Relaxed structures from a DFT study of Zn on Al's site at the Sb core of the 30° Shockley partial in AlSb (F-43m)

They can include metastable forms and reference structures, such as a clean host or a free molecule. Learned potentials proposed many of the starting structures, and made any amorphous part.

The defect in the dipole's cell (Al287Sb288Zn, charge -3), relaxed in r2SCAN:
576
Lattice="23.3494 -21.4254 1.0394 22.1577 21.4254 -0.9375 0 0 17.4789" pbc="T T T"
Sb 13.609 10.242 -0.399
Al 16.149 11.126 -0.262
Al 31.299 11.158 -0.325
Sb 18.725 6.675 -0.215
Sb 26.312 6.674 -0.178
Al 21.251 7.56 -0.177
Al 28.825 7.565 -0.236
Sb 21.229 10.236 -0.189
Sb 28.794 10.234 -0.238
Al 23.754 11.127 -0.182
Sb 16.179 13.81 -0.232
Al 18.718 14.696 -0.153
Al 26.281 14.699 -0.169
Al 26.383 4.001 -0.12
Sb 23.759 13.802 -0.139
Sb 18.781 17.373 -0.059
Sb 26.309 17.37 -0.078
Al 16.534 0.425 0.039
Al 21.32 18.281 -0.029
Sb 14.088 -0.495 0.078
Al 14.147 -3.145 0.293
Al 29.266 -3.118 0.253
Sb 31.91 -7.562 0.425
Sb 34.461 -3.908 0.417
Al 11.693 -6.846 0.484
Al 34.442 -6.614 0.525
Sb 11.715 -4.227 0.497
Sb 9.141 -7.619 0.652
Al 6.663 -3.134 0.802
Al 37.022 -3.063 0.912
Sb 6.71 -0.457 1.057
Al 4.261 0.468 1.084
Sb 44.857 -0.463 1.172
Al 42.372 0.45 1.235
Sb 4.613 3.132 1.344
Sb 37.187 -0.401 1.368
Al 7.203 3.965 1.447
Sb 7.246 6.66 1.524
Al 37.576 4.085 1.618
Sb 37.619 6.746 1.656
Al 9.796 7.533 1.709
Sb 12.437 3.043 1.822
Sb 35.068 3.264 1.811
Al 32.585 7.627 1.806
Sb 32.571 10.282 1.832
Al 12.341 11.165 1.761
Al 14.958 3.977 1.941
Sb 14.907 6.666 1.864
Sb 30.093 6.683 1.94
Sb 17.427 10.24 1.935
Al 30.155 4.008 2.005
Sb 22.529 6.674 2.015
Al 17.438 7.558 1.956
Al 25.047 7.563 2.007
Sb 25.017 10.235 1.999
Al 19.959 11.126 1.994
Al 27.536 11.128 1.956
Sb 19.975 13.804 2.035
Sb 27.532 13.795 1.996
Sb 10.443 -0.687 2.074
Sb 32.736 -0.45 2.12
Sb 20.08 3.114 2.058
Sb 27.651 3.11 2.07
Al 22.595 4 2.076
Al 22.504 14.698 2.055
Sb 22.55 17.373 2.148
Al 25.076 18.283 2.128
Sb 17.79 -0.458 2.244
Sb 25.302 -0.459 2.219
Al 12.856 0.402 2.231
Al 20.27 0.443 2.223
Al 27.809 0.437 2.181
Sb 20.392 -18.295 2.401
Al 22.918 -17.392 2.369
Sb 22.992 -14.715 2.447
Al 22.99 -6.689 2.448
Sb 22.93 -4.015 2.371
Al 17.888 -3.129 2.385
Al 25.448 -3.131 2.379
Al 17.974 -13.802 2.506
Al 25.525 -13.828 2.463
Sb 17.978 -11.133 2.53
Sb 25.548 -11.148 2.488
Al 28.085 -10.272 2.545
Al 20.495 -10.247 2.483
Sb 20.471 -7.575 2.46
Sb 28.073 -7.59 2.506
Al 15.438 -6.714 2.531
Sb 15.4 -4.052 2.47
Sb 30.561 -4.011 2.481
Al 33.087 -3.075 2.533
Al 30.604 -6.691 2.585
Al 10.438 -3.3 2.646
Al 35.049 0.724 2.62
Sb 33.164 -11.187 2.696
Al 12.951 -10.312 2.653
Sb 12.951 -7.67 2.662
Sb 35.712 -7.558 2.742
Al 7.888 -6.729 2.858
Sb 7.899 -4.074 2.942
Al 38.261 -6.703 2.982
Sb 38.318 -4.022 3.073
Al 40.881 -3.144 3.175
Sb 3.015 -0.46 3.241
Al 8.192 0.357 3.207
Al 0.544 0.458 3.302
Sb 41.134 -0.473 3.407
Al 38.642 0.402 3.509
Sb 8.52 3.027 3.619
Sb 38.796 3.104 3.754
Sb 11.077 6.595 3.918
Al 36.368 7.622 3.865
Al 11.1 3.876 3.96
Al 33.866 4.188 4.007
Sb 33.828 6.826 3.999
Al 13.606 7.54 4.026
Sb 13.61 10.242 3.971
Al 31.312 11.153 4.039
Al 28.832 7.576 4.13
Sb 28.8 10.244 4.13
Al 16.148 11.132 4.109
Sb 16.17 13.818 4.142
Sb 16.27 3.106 4.168
Sb 31.424 3.112 4.178
Al 18.79 3.999 4.226
Al 26.381 4.001 4.248
Sb 18.728 6.677 4.156
Sb 26.319 6.676 4.19
Al 21.253 7.562 4.194
Sb 21.232 10.238 4.18
Al 23.757 11.131 4.188
Sb 23.766 13.805 4.227
Al 18.711 14.698 4.223
Al 26.289 14.706 4.196
Al 31.517 0.416 4.33
Sb 23.873 3.109 4.273
Sb 18.767 17.375 4.325
Sb 26.334 17.377 4.278
Al 21.306 18.281 4.35
Sb 21.537 -0.452 4.42
Sb 29.019 -0.458 4.411
Al 16.496 0.435 4.394
Al 24.037 0.437 4.398
Sb 24.158 -18.29 4.549
Al 21.658 -3.124 4.548
Sb 14.021 -0.475 4.483
Al 19.141 -17.398 4.603
Al 26.708 -17.395 4.573
Al 21.734 -13.823 4.64
Sb 24.259 -7.582 4.643
Al 19.208 -6.687 4.649
Sb 19.152 -4.017 4.579
Sb 26.73 -4.025 4.589
Al 14.121 -3.149 4.635
Al 29.253 -3.122 4.631
Sb 19.213 -14.718 4.676
Sb 26.784 -14.715 4.652
Al 29.337 -13.858 4.74
Sb 29.364 -11.164 4.743
Sb 21.751 -11.145 4.667
Al 24.277 -10.258 4.669
Al 16.722 -10.249 4.728
Sb 16.7 -7.585 4.716
Al 26.788 -6.701 4.675
Sb 14.214 -11.152 4.831
Sb 31.914 -7.563 4.794
Al 11.678 -6.766 4.837
Sb 11.659 -4.123 4.846
Sb 34.478 -3.908 4.782
Al 31.902 -10.263 4.856
Al 34.448 -6.616 4.892
Sb 9.149 -7.614 5.017
Al 6.693 -3.115 5.162
Al 35.108 0.724 5.235
Al 37.061 -3.099 5.263
Sb 6.807 -0.445 5.373
Al 4.332 0.454 5.401
Sb 44.8 -0.461 5.579
Al 42.309 0.448 5.648
Sb 37.418 -0.471 5.721
Sb 4.633 3.123 5.702
Al 7.233 3.925 5.811
Sb 7.258 6.632 5.883
Al 37.602 4.088 5.959
Sb 37.628 6.748 6.028
Sb 35.111 3.24 6.136
Al 9.803 7.519 6.073
Al 12.341 11.163 6.131
Sb 10.291 -0.615 6.185
Sb 12.437 3.036 6.214
Sb 14.908 6.667 6.237
Al 32.58 7.645 6.211
Sb 32.569 10.3 6.219
Al 14.951 3.978 6.323
Al 30.145 4.017 6.343
Sb 30.089 6.692 6.311
Al 17.439 7.558 6.327
Sb 17.429 10.24 6.303
Al 27.538 11.134 6.325
Sb 20.08 3.116 6.433
Sb 27.643 3.113 6.44
Al 22.597 4 6.449
Sb 22.53 6.675 6.385
Al 25.049 7.565 6.375
Sb 25.02 10.238 6.368
Al 19.962 11.126 6.363
Sb 19.982 13.803 6.4
Sb 27.537 13.803 6.364
Al 22.511 14.7 6.421
Sb 32.955 -0.39 6.473
Sb 22.567 17.374 6.51
Al 25.096 18.286 6.484
Sb 17.757 -0.45 6.603
Sb 25.274 -0.461 6.611
Al 12.673 0.366 6.63
Al 20.251 0.443 6.584
Al 27.769 0.439 6.582
Al 22.907 -17.393 6.744
Sb 20.378 -18.297 6.776
Sb 22.988 -14.714 6.819
Al 25.521 -13.824 6.836
Sb 20.47 -7.574 6.839
Al 22.988 -6.69 6.823
Sb 15.375 -4.023 6.834
Sb 22.926 -4.017 6.75
Sb 30.587 -3.989 6.845
Al 17.871 -3.122 6.751
Al 25.443 -3.132 6.755
Al 17.98 -13.799 6.876
Sb 17.98 -11.132 6.907
Sb 25.55 -11.143 6.858
Al 28.088 -10.264 6.912
Al 20.496 -10.245 6.858
Sb 28.084 -7.579 6.873
Al 15.425 -6.69 6.898
Al 33.118 -3.04 6.891
Al 12.94 -10.271 7.023
Sb 12.928 -7.619 7.021
Al 30.617 -6.674 6.951
Al 10.401 -3.116 7.01
Sb 33.167 -11.198 7.061
Sb 35.708 -7.559 7.115
Al 7.891 -6.71 7.221
Sb 7.909 -4.057 7.308
Al 38.255 -6.7 7.364
Sb 38.301 -4.016 7.471
Al 40.862 -3.135 7.559
Sb 3.072 -0.457 7.572
Al 8.28 0.334 7.619
Al 0.595 0.456 7.648
Sb 41.044 -0.457 7.831
Al 38.543 0.476 7.969
Sb 8.519 3.025 8.01
Sb 38.781 3.151 8.139
Al 36.364 7.627 8.232
Al 11.089 3.885 8.341
Sb 11.078 6.602 8.291
Sb 13.612 10.245 8.34
Al 33.864 4.067 8.35
Sb 33.853 6.738 8.357
Al 13.606 7.544 8.398
Al 31.302 11.181 8.41
Sb 16.263 3.109 8.544
Sb 31.389 3.14 8.536
Sb 18.727 6.679 8.527
Al 28.827 7.575 8.503
Sb 28.799 10.246 8.5
Al 16.152 11.128 8.478
Sb 16.181 13.812 8.508
Al 31.603 0.476 8.617
Sb 23.871 3.109 8.647
Al 18.782 4 8.599
Al 26.382 4.005 8.621
Sb 26.313 6.678 8.562
Al 21.253 7.563 8.564
Sb 21.233 10.239 8.551
Al 23.758 11.132 8.557
Sb 23.767 13.807 8.597
Al 18.721 14.697 8.588
Al 26.29 14.71 8.563
Sb 26.332 17.38 8.648
Sb 29.097 -0.449 8.746
Sb 18.788 17.374 8.682
Al 21.329 18.281 8.713
Sb 13.979 -0.458 8.843
Sb 21.496 -0.451 8.797
Al 16.459 0.435 8.763
Al 24.001 0.436 8.778
Sb 24.172 -18.291 8.91
Al 26.721 -17.398 8.928
Al 21.64 -3.123 8.92
Al 19.143 -17.393 8.982
Sb 19.214 -14.714 9.049
Sb 26.79 -14.717 9.014
Al 21.736 -13.822 9.013
Sb 21.757 -11.145 9.038
Al 24.282 -10.256 9.04
Sb 24.267 -7.579 9.013
Al 19.193 -6.682 9.02
Al 26.796 -6.695 9.042
Sb 19.13 -4.011 8.952
Sb 26.742 -4.018 8.956
Al 14.096 -3.125 9.013
Al 29.268 -3.117 8.994
Al 29.344 -13.86 9.091
Sb 29.366 -11.166 9.104
Al 16.709 -10.243 9.097
Sb 16.68 -7.575 9.084
Sb 14.194 -11.133 9.202
Al 31.903 -10.265 9.219
Sb 31.911 -7.565 9.162
Al 11.662 -6.708 9.203
Sb 11.621 -4.063 9.196
Sb 34.461 -3.909 9.156
Al 34.442 -6.616 9.264
Sb 9.144 -7.592 9.384
Al 6.692 -3.119 9.529
Al 37.022 -3.065 9.653
Sb 6.797 -0.444 9.735
Al 4.327 0.459 9.769
Sb 44.872 -0.464 9.932
Al 42.384 0.447 9.987
Sb 37.186 -0.404 10.111
Sb 4.629 3.129 10.069
Al 7.22 3.961 10.166
Sb 7.253 6.66 10.248
Al 37.577 4.084 10.359
Sb 37.621 6.745 10.396
Al 9.801 7.535 10.439
Al 32.587 7.642 10.544
Al 12.344 11.167 10.5
Sb 12.428 3.039 10.59
Sb 35.069 3.264 10.55
Sb 14.906 6.67 10.609
Sb 32.568 10.3 10.569
Sb 10.285 -0.58 10.66
Al 14.94 3.98 10.699
Al 30.156 4.015 10.744
Sb 30.096 6.691 10.679
Al 17.437 7.56 10.699
Al 25.045 7.564 10.747
Sb 17.429 10.243 10.676
Sb 25.018 10.237 10.738
Al 19.962 11.13 10.733
Al 27.536 11.134 10.694
Sb 27.533 13.802 10.733
Sb 20.069 3.113 10.806
Sb 27.653 3.113 10.809
Al 22.587 3.997 10.819
Sb 22.526 6.673 10.756
Sb 19.982 13.808 10.774
Al 22.513 14.704 10.793
Sb 32.738 -0.451 10.858
Al 27.81 0.44 10.92
Sb 22.572 17.38 10.887
Al 25.105 18.29 10.86
Sb 25.303 -0.458 10.958
Sb 17.698 -0.443 10.994
Al 12.681 0.37 11.037
Al 20.204 0.44 10.963
Sb 20.398 -18.297 11.141
Al 22.923 -17.395 11.108
Sb 22.928 -4.015 11.112
Al 17.845 -3.113 11.125
Al 25.448 -3.13 11.119
Sb 22.996 -14.717 11.187
Al 17.975 -13.8 11.246
Al 25.529 -13.83 11.202
Sb 25.551 -11.15 11.227
Al 20.496 -10.245 11.224
Sb 20.471 -7.574 11.201
Sb 28.076 -7.59 11.242
Al 22.99 -6.688 11.188
Sb 15.346 -4.013 11.212
Sb 30.564 -4.013 11.22
Sb 17.979 -11.131 11.269
Al 28.087 -10.272 11.277
Al 15.408 -6.676 11.27
Al 30.607 -6.692 11.322
Al 33.088 -3.076 11.272
Sb 33.167 -11.186 11.429
Al 12.925 -10.228 11.395
Sb 12.894 -7.56 11.407
Al 10.384 -3.09 11.391
Al 35.049 0.725 11.359
Sb 35.714 -7.557 11.481
Al 7.887 -6.715 11.593
Al 38.263 -6.702 11.722
Sb 7.908 -4.066 11.673
Sb 38.322 -4.021 11.813
Al 40.886 -3.145 11.915
Al 8.224 0.41 11.925
Sb 3.108 -0.453 11.972
Al 0.612 0.451 12.043
Sb 41.137 -0.474 12.151
Al 38.645 0.4 12.25
Sb 8.499 3.077 12.367
Sb 38.8 3.101 12.491
Al 36.363 7.636 12.591
Al 11.086 3.902 12.715
Al 33.866 4.191 12.745
Sb 11.072 6.616 12.655
Sb 33.828 6.83 12.734
Sb 13.612 10.248 12.711
Al 13.603 7.546 12.769
Al 16.149 11.135 12.849
Al 31.312 11.163 12.779
Sb 16.245 3.099 12.918
Sb 31.425 3.114 12.915
Sb 18.72 6.671 12.898
Sb 26.319 6.677 12.929
Al 21.247 7.558 12.934
Al 28.832 7.58 12.869
Sb 21.231 10.236 12.92
Sb 28.8 10.25 12.869
Al 23.756 11.13 12.927
Sb 16.174 13.821 12.881
Al 26.293 14.707 12.936
Sb 23.871 3.109 13.012
Al 18.767 3.991 12.972
Al 26.38 4.002 12.987
Sb 23.769 13.806 12.967
Al 18.716 14.701 12.962
Sb 26.341 17.381 13.025
Sb 21.52 -0.452 13.14
Sb 29.022 -0.459 13.148
Al 24.024 0.436 13.128
Al 31.519 0.417 13.067
Sb 18.776 17.378 13.063
Al 21.317 18.283 13.085
Al 16.364 0.419 13.161
Sb 24.172 -18.293 13.284
Al 19.146 -17.4 13.341
Al 26.721 -17.401 13.299
Sb 19.136 -4.011 13.307
Sb 26.732 -4.027 13.326
Al 21.645 -3.123 13.282
Sb 13.864 -0.446 13.306
Sb 19.217 -14.72 13.413
Sb 26.791 -14.719 13.388
Al 21.738 -13.825 13.378
Sb 21.755 -11.147 13.404
Al 24.281 -10.26 13.407
Sb 16.689 -7.574 13.44
Sb 24.262 -7.583 13.381
Al 19.2 -6.681 13.381
Al 26.791 -6.703 13.412
Al 14.081 -3.092 13.396
Al 29.255 -3.123 13.369
Al 29.34 -13.847 13.461
Sb 29.365 -11.156 13.476
Sb 14.205 -11.133 13.545
Al 16.717 -10.239 13.46
Sb 31.916 -7.562 13.532
Sb 34.479 -3.907 13.521
Al 31.905 -10.261 13.591
Al 11.629 -6.643 13.608
Al 34.449 -6.615 13.631
Sb 11.575 -3.967 13.627
Sb 9.139 -7.602 13.758
Al 6.713 -3.144 13.901
Al 37.061 -3.098 14.001
Al 35.105 0.726 13.973
Sb 6.916 -0.468 14.099
Al 4.42 0.45 14.157
Sb 44.828 -0.46 14.307
Al 42.329 0.448 14.383
Sb 4.636 3.128 14.441
Sb 37.414 -0.471 14.459
Al 7.208 3.99 14.531
Sb 7.252 6.679 14.62
Al 37.602 4.088 14.69
Sb 37.628 6.748 14.75
Al 9.804 7.537 14.81
Sb 12.381 3.002 14.943
Sb 35.111 3.242 14.873
Al 32.58 7.643 14.948
Al 12.343 11.169 14.871
Sb 14.897 6.654 14.978
Sb 30.089 6.691 15.048
Sb 17.426 10.236 15.042
Sb 32.567 10.297 14.956
Al 14.889 3.957 15.057
Al 30.145 4.016 15.081
Sb 22.527 6.671 15.124
Al 17.427 7.552 15.067
Al 25.046 7.559 15.114
Sb 25.014 10.231 15.107
Al 19.959 11.123 15.102
Al 27.532 11.122 15.067
Sb 19.982 13.801 15.14
Sb 27.521 13.788 15.11
Sb 32.954 -0.389 15.212
Sb 20.077 3.111 15.17
Sb 27.644 3.111 15.177
Al 22.592 3.996 15.187
Al 22.512 14.7 15.161
Al 25.098 18.288 15.228
Sb 17.751 -0.453 15.317
Sb 25.274 -0.464 15.338
Al 20.243 0.438 15.308
Al 27.769 0.438 15.316
Sb 22.568 17.375 15.251
Sb 20.386 -18.296 15.514
Al 22.916 -17.396 15.479
Sb 22.924 -4.018 15.479
Al 17.863 -3.121 15.485
Al 25.442 -3.134 15.489
Zn 12.647 0.41 15.513
Sb 22.993 -14.717 15.557
Al 17.981 -13.799 15.609
Al 25.527 -13.826 15.572
Sb 17.98 -11.131 15.634
Sb 25.552 -11.146 15.596
Al 20.497 -10.246 15.591
Sb 20.47 -7.575 15.567
Sb 28.084 -7.581 15.613
Al 15.425 -6.691 15.631
Al 22.988 -6.69 15.556
Sb 15.368 -4.029 15.559
Sb 30.588 -3.99 15.584
Al 33.118 -3.04 15.629
Al 12.938 -10.274 15.741
Al 28.09 -10.265 15.651
Sb 12.925 -7.621 15.726
Al 30.618 -6.675 15.69
Sb 33.167 -11.184 15.802
Sb 35.71 -7.555 15.855
Al 10.378 -3.218 15.942
Al 7.877 -6.745 15.969
Al 38.256 -6.697 16.102
Sb 7.873 -4.096 16.073
Sb 38.302 -4.014 16.209
Al 40.863 -3.133 16.294
Sb 3.104 -0.453 16.31
Al 8.01 0.427 16.401
Al 0.616 0.454 16.381
Sb 10.405 -0.632 16.603
Sb 41.043 -0.454 16.558
Al 38.542 0.48 16.702
Sb 8.462 3.083 16.736
Sb 38.78 3.155 16.874
Al 11.071 3.895 17.044
Sb 11.062 6.61 17.036
Al 36.367 7.61 16.958
Al 33.863 4.063 17.088
Sb 33.853 6.732 17.093
Al 13.598 7.54 17.134
Sb 16.26 3.095 17.265
Sb 31.387 3.137 17.274
Al 18.776 3.996 17.332
Al 31.6 0.474 17.356
Sb 23.873 3.107 17.383
Sb 21.512 -0.454 17.516
Sb 29.093 -0.45 17.483
Al 24.011 0.434 17.508
Sb 24.172 -18.292 17.652
Al 19.144 -17.391 17.717
Al 26.719 -17.399 17.67
Al 21.735 -13.821 17.749
Sb 24.265 -7.579 17.749
Sb 19.141 -4.018 17.675
Sb 26.74 -4.019 17.693
Al 21.647 -3.126 17.652
Sb 19.213 -14.713 17.784
Sb 26.789 -14.718 17.756
Al 29.339 -13.852 17.841
Sb 21.755 -11.144 17.774
Al 16.714 -10.254 17.829
Al 24.282 -10.256 17.777
Sb 16.69 -7.588 17.81
Al 19.2 -6.688 17.751
Al 26.795 -6.697 17.781
Sb 14.202 -11.154 17.914
Sb 29.363 -11.16 17.851
Al 31.902 -10.262 17.963
